Calculations on BiMgLaSb (P4/nmm, no. 129) with PBE (remark: without LO-TO splitting) yield an ω_max(Γ) of 227 1/cm.
With r2SCAN, we obtain for VTa₂C₃ (Immm, no. 71) ((001) biaxial strain, ε = +1.2%) an atomic volume of 10.7 Å³/atom.
With PBEsol, we obtain for CaNa₂OF₂ (P4/mmm, no. 123) (+1% biaxial (001) strain at constant perpendicular cell length) an average nearest-neighbour interatomic distance of 2.277 Å, a minimum first-shell distance around O of 2.277 Å and a maximum first-shell bond length around oxygen of 2.347 Å.
Calculations on SnMgPb₄Te₆ (P-3m1, no. 164) with MACE-MPA-0 (machine-learned potential) yield an atomic volume of 33.5 Å³/atom.
With vdW-DF-cx, we obtain for CrTiN₂ (P3m1, no. 156) (-1.5% uniaxial strain parallel to [0001]) an average DOS within approximately ±0.2 eV of the Fermi level of 0.683 states/eV per atom, an average Fermi velocity of 3.353 10⁵ m/s, a spin polarisation near the Fermi level of -20.64 % and a largest local magnetic moment (spin contribution) of 2.011 μB.
Calculations on SnPbO₂ (R3m, no. 160) with r2SCAN yield a computed minimum vertical band gap of 1.661 eV.
With PBE, we obtain for NiPdGe (P6₃/mmc, no. 194) an average DOS within approximately ±0.2 eV of the Fermi level of 0.663 states/eV per atom.
With GFN1-xTB (tight binding), we obtain for C₅Si₃ (P3m1, no. 156) (under 2 GPa) an atomic volume of 9.8 Å³/atom.